Computed values

- Ba2Pd6Sb (space group C2/m): r²SCAN density 8.94 g/cm³, energy above competing phases 75 meV/atom, cohesive energy 4.03 eV/atom, states at Fermi level 0.60 per eV per atom
- GdZrSb (space group I4/mmm): r²SCAN+rVV10 density 8.02 g/cm³, energy above competing phases -4 meV/atom, cohesive energy 5.30 eV/atom, states at Fermi level 0.61 per eV per atom
- Rh7Si6Te8 (space group P21/c): r²SCAN+rVV10 density 7.80 g/cm³, energy above competing phases 67 meV/atom, cohesive energy 4.77 eV/atom, states at Fermi level 0.37 per eV per atom
- BaAlO(BO3) (space group C2/c): r²SCAN density 3.73 g/cm³, energy above competing phases 6 meV/atom, cohesive energy 6.42 eV/atom
- Rb2TiI6 (space group Fm-3m): r²SCAN+rVV10 density 4.54 g/cm³, energy above competing phases -30 meV/atom, cohesive energy 2.96 eV/atom
- aluminum nitride (space group R-3): r²SCAN density 2.87 g/cm³, energy above competing phases 220 meV/atom, cohesive energy 5.60 eV/atom [experiment: AlN (P63mc): cohesive energy = 5.76 eV per atom (heats of formation); AlN (wurtzite, P63mc): density = 3.27 g/cm³ (ceramic)]
- L12 LaPd3 (space group Pm-3m): r²SCAN density 10.25 g/cm³, energy above competing phases -60 meV/atom, cohesive energy 4.88 eV/atom, states at Fermi level 0.23 per eV per atom
- ReTeSe (space group P-1): r²SCAN+rVV10 density 9.39 g/cm³, cohesive energy 4.64 eV/atom
- ReRh2Pt (space group P4mm): r²SCAN density 17.03 g/cm³, cohesive energy 6.14 eV/atom, states at Fermi level 0.936 per eV per atom
- SmPdP (space group P63/mmc): r²SCAN density 8.12 g/cm³, energy above competing phases -42 meV/atom, states at Fermi level 0.30 per eV per atom
- Gd2Ru2Al (space group C2/c): r²SCAN density 8.81 g/cm³, energy above competing phases 10 meV/atom, cohesive energy 5.29 eV/atom, states at Fermi level 0.61 per eV per atom
- Ba3Ta2O8 (space group R-3m): r²SCAN density 6.59 g/cm³, energy above competing phases 51 meV/atom, cohesive energy 6.68 eV/atom